Simulation summary

MoAu8 in I4/mmm was studied in PET-OMat-S (machine-learned potential), where its shear modulus (Hill average) equals 18.33 GPa, its Young's modulus (Hill average) equals 52.62 GPa, its elastic constant C11 equals 162.9 GPa, its elastic constant C12 equals 117.9 GPa, its elastic constant C13 equals 128.4 GPa and its elastic constant C33 equals 142.2 GPa.
trigonal Al2GaN4Sc in P3m1 was studied in MACE-MPA-0 (machine-learned potential), where its lowest optical phonon at the zone centre (negative if imaginary) equals 96.39 cm⁻¹.
tetragonal BaCu2NSi2 in I4/mmm was studied in vdW-DF3-opt2, where its bulk modulus equals 101 GPa.
Within HSE06+BSE, AlB2N3 in I-4m2 (-0.5% biaxial strain in the (001) plane) is found to have a binding energy of the lowest direct exciton of 0.336 eV and a refractive index at 589 nm with excitons of 2.183.
tetragonal CoGaNi2 in P4/mmm (-1% uniaxial strain along [001]) was studied in HSE06 hybrid DFT (remark: doubtful), where its lowest optical phonon at the zone centre (negative if imaginary) equals 176.4 cm⁻¹.
Within r2SCAN meta-GGA, tetragonal Pd2PtSc3 in P4/mmm is found to have a resistivity times mean free path, ρλ (along c) of 8.504 10⁻¹⁶ Ω m².
Li2MgCdBiSb in Pmm2 was studied in DFT (PBEsol), where its electron effective mass equals 0.03 m_e.
Within PBEsol+SOC, ScNbRu4 in F-43m is found to have a density of states within about 0.2 eV of the Fermi level of 1.099 states/eV per atom.
tetragonal Mo5Nb2Ta4W in I4/mmm was studied in PET-OMat-S (machine-learned potential), where its bulk modulus equals 221 GPa.
Within r2SCAN meta-GGA, rhombohedral AgNS3 in R3m is found to have a volume of 20.0 Å³/atom.
orthorhombic Cu2Mg3NiY6 in Cmmm was studied in r2SCAN+rVV10, where its volume equals 23.9 Å³/atom.
tetragonal CuRhZn2 in P4mm was studied in MS1, where its volume equals 13.0 Å³/atom.
Within r2SCAN meta-GGA, CuAgGa2Br8 in C2 (at 3 GPa) is found to have a volume of 26.7 Å³/atom.
Within r2SCAN meta-GGA, rhombohedral B2PSb in R3m is found to have a lattice constant a of 3.474 Å, a lattice constant c of 34.07 Å, a density of 4.878 g/cm³ and a mean distance to the nearest neighbour of 2.052 Å.
triclinic CdCu2S2SeSiTe in P1 was studied in r2SCAN meta-GGA, where its calculated band gap equals 0.97 eV.
trigonal Cs2La2SSe3 in P3m1 was studied in evGW0@r2SCAN, where its calculated band gap equals 3.55 eV.
tetragonal AgZn2Zr3 in P4/mmm (+0.8% biaxial strain in the (001) plane) was studied in r2SCAN meta-GGA, where its density of states within about 0.2 eV of the Fermi level equals 0.632 states/eV per atom, its energy relative to the unstrained cell equals 0.560 meV/atom and its mean in-plane stress, positive in tension equals 0.592 GPa.
Within MGGAC, trigonal HfS8Ti2Zr in P3m1 is found to have a hole mass (harmonic mean over directions) of 0.865 m_e.
Within BLYP, cubic LiPbRhZr in F-43m is found to have a calculated band gap of 1.07 eV.
rhombohedral Mo3Nb2 in R-3m (at 2 GPa) was studied in PET-OMAD-S (machine-learned potential) (remark: without LO-TO splitting), where its highest zone-center phonon equals 241 cm-1.
RbPdO6Br in P312 was studied in r2SCAN meta-GGA, where its lowest optical phonon at the zone centre (negative if imaginary) equals 69.33 cm⁻¹, its mean electronic relative permittivity equals 4.429 and its long-wavelength refractive index (mean over directions) equals 2.105.
antiperovskite AlCGd3 (-1.2% biaxial strain in the (001) plane) was studied in HSE06 hybrid DFT, where its lowest optical phonon at the zone centre (negative if imaginary) equals 65.18 cm⁻¹.
Within LAK, monoclinic BiSe4Tl2Y in P2/m is found to have a formation energy of -1.04 eV/atom.
CaZn2Ga2N4 in Cm was studied in HSE06 hybrid DFT, where its calculated band gap equals 2.18 eV.